Calculated properties

## freestanding Hf0.5Zr0.5O2 membrane with (211) faces and 5 cation layers, derived from the antipolar orthorhombic Pbca polymorph, indexed on a 10.0 × 5.2 × 5.1 Å cell, Hf and Zr in alternate planes, at -3% biaxial strain, bare
r2SCAN+rVV10 results
remark: not checked against measurements
abs. IP polar displacement, cations vs. anions, film center: 0.027 Å
magnitude of the relative cation–anion displacement along the surface normal in the middle of the slab: 0.009 Å

## free-standing (111) slab of nonpolar orthorhombic (Pbcn) HfO2 with 5 cation layers, indexed on a 4.9 × 5.7 × 5.2 Å cell, at -1.5% biaxial strain, bare
r2SCAN+rVV10 results
remark: not checked against measurements; it may have no barrier to the lower form; only metastable
abs. IP polar displacement, cations vs. anions, film center: 0.084 Å
magnitude of the relative cation–anion displacement along the surface normal in the middle of the slab: 0.000 Å